Computed values

Q: What does rev-vdW-DF2 give for IrF* → Ir* + F* on Ir(111)?
A: The dTS(Ir-F), breaking bond is 2.14 Å, the imaginary frequency of the transition state (magnitude, rigid slab) is 100 1/cm, the net Bader charge on the adsorbate in the activated complex is -0.36 e and the ΔZPE‡ (forward) is -0.02 eV.